bare Ta(110), surface Ta atom (bonded to H and 10 Ta, and to C of the adsorbate; level with the adsorbate-free surface's top heavy atom; one of 2 alike) beside the adsorbed product of the step GaMe3 → GaMe2* + Me*, coverage 0.81 per nm² / PBEsol ΔSCF on r2SCAN+rVV10 geometries (remark: its lab check passed, but had no case like this; the product may have lower forms) / Ta 4f7/2 core-level binding energy relative to E_F (calibrated against one experimental peak): 21.88 eV / XPS chemical shift of Ta 4f7/2 from the substrate component: 0.32 eV
hydroxylated (0001) surface of α-Al₂O₃ with a bridging OH density of 15.3 nm⁻², Ta atom (in C12H29N3Ta; bonded to 3 N, and to 3 O of the surface) of the adsorbed product of the step O-H* + Ta(NtBu)(NEt2)3 → O-Ta(NtBu)(NEt2)2* + HNEt2, at a coverage of 0.73/nm² / PBEsol ΔSCF on r2SCAN+rVV10 geometries (remark: its lab check passed, but had no case like this; its calibration, in a metal, may not carry over; the product may have lower forms; less sure for a transition metal in a compound) / Ta 4f7/2 core-level binding energy (CLBE, from the surface's pre-adsorption vacuum level, aligned to one measured peak): 27.86 eV
bare θ-TaN(0001), ending in Ta, surface Ta atom (bonded to 3 N, and to Cl and Mo of the adsorbate; level with the adsorbate-free surface's top heavy atom) beside reacted MoCl5 (split into Cl2Mo (on Ta) and 3 × Cl (on Ta)), at a coverage of 1.12/nm² / RPBE ΔSCF on r2SCAN+rVV10 geometries (remark: its lab check passed, but had no case like this; the surface is metastable, as it has a lower form; its calibration, in a metal, may not carry over; other products may be lower) / Ta 4f7/2 core-level binding energy relative to E_F (calibrated against one experimental peak): 22.53 eV